Computed values

When a Ga atom (bonded to 5 O; 3.61 Å from the defect) at an O vacancy holding two H (charge 0; as two H on metals; the missing O was bonded to 3 Zn; nearest metals Zn at 1.6 Å, Zn at 2.1 Å, Zn at 2.3 Å, Zn at 3.1 Å and In at 3.7 Å) in a-InGaZnO4 obtained at a quenching rate of 270 K ps⁻¹ is calculated with HSE06 on r2SCAN geometries (remark: such values missed their lab check; a learned potential made the glass), the gallium-71 quadrupolar coupling C_Q is 15.2 MHz.

When a Ga atom (bonded to 5 O at 1.85 to 2.02 Å) (the highest in coupling of 3 such) in Ga2O3 in the amorphous phase (defect-free, quenched sample 2) is calculated with LAK on r2SCAN geometries (remark: such values missed their lab check; a learned potential made the glass), the gallium-71 quadrupolar coupling C_Q is -10.0 MHz.